Simulation summary

Q: What does HSE06 give for a C-for-N substitution in orthorhombic Zr3N4 (4c site (0.36, 0.25, 0.48))?
A: The transition level (1-/3+) above Ev is 0.51 eV and the transition level (1-/3+) below Ec is 1.48 eV.

Q: What does r2SCAN+rVV10 with HSE06 band edges give for the Mo self-interstitial in 3R-MoSe2 [R3m, No. 160] (in the growth limit that most favours this defect)?
A: The formation energy at the VBM for charge state +4 is 3.27 eV, the formation energy at the VBM for charge state +3 is 2.42 eV, the formation energy at the VBM for charge state +2 is 2.52 eV, the formation energy at the VBM for charge state +1 is 2.83 eV, the formation energy at the VBM for charge state 0 is 3.76 eV and the formation energy at the VBM for charge state -1 is 5.21 eV.

Q: What does r2SCAN give for Na2H4Te2O7(101) [P-1, No. 2] (outermost layer TeO, subsurface O)?
A: The isotropic surface stress f (tensile positive) is -0.2 N/m.

Task: estimate the r2SCAN with HSE06 band edges result for an O-for-P substitution in skutterudite IrP3 [Im-3, No. 204].
Answer: N_unpaired (q = 0) 1 and N_unpaired (q = -1) 0.00

Task: estimate the r2SCAN+rVV10 with HSE06 band edges result for a Li-for-Mg substitution in Rb2Mg5As4 [Cmcm, No. 63] (4c site (0, 0.01, 0.25)) (remark: further charges may be stable).
Answer: N_unpaired (q = 0) 1 and N_unpaired (q = -1) 0.00

Task: estimate the r2SCAN with HSE06 band edges result for a Tb-for-Ba substitution in fresnoite (Ba2TiSi2O8) (in the growth limit that most favours this defect) (remark: further charges may be stable).
Answer: E_form (EF at midgap) -0.33 eV

Q: What does r2SCAN+U give for SrCo2(PO4)2(010) [P-1, No. 2] (outermost layer O, subsurface Co, from the bulk band edges)?
A: The EA is 2.79 eV.

Q: What does r2SCAN with HSE06 band edges give for a Cl-for-O substitution in O3-NaRhO2 (in the growth limit that most favours this defect) (remark: further charges may be stable)?
A: The formation energy at the VBM for charge state +1 is 1.71 eV and the formation energy at the VBM for charge state 0 is 3.81 eV.

Q: What does HSE06 give for Ge on La's site next to a vacancy of La in hexagonal La2O3 [P-3m1] (remark: Ge_La–v_La can rearrange into a lower defect)?
A: The metastable double acceptor level (2-/1-) above Ev is 1.02 eV, the metastable double acceptor level (2-/1-) below Ec is 4.29 eV, the metastable triple acceptor level (3-/2-) above Ev is 4.51 eV and the metastable triple acceptor level (3-/2-) below Ec is 0.79 eV.

Q: What does r2SCAN+rVV10 with HSE06 band edges give for a H interstitial in Ag2CdSnSe2S2 [Fmm2, No. 42] (in the growth limit that most favours this defect)?
A: The E_form (EF at midgap) is 1.13 eV.

Q: What does DD-RSH-CAM give for a B-for-Si substitution in Ti2Pt2SnSi [Pm, No. 6] (site 1a: 0.25 0 0.24)?
A: The donor level (0/1+) above Ev is 0.03 eV, the donor ionization energy (0/1+) is 1.19 eV, the acceptor ionization energy (1-/0) is 0.07 eV and the acceptor level (1-/0) below Ec is 1.15 eV.

Task: estimate the HSE06 result for antisite As on the Al sublattice in ordered In0.875Al0.125As [F-43m, No. 216] (remark: further charges may be stable).
Answer: double donor level (1+/2+) above Ev 0.23 eV, double donor level (1+/2+) below Ec 0.47 eV, donor level (0/1+) above Ev 0.52 eV and donor ionization energy (0/1+) 0.17 eV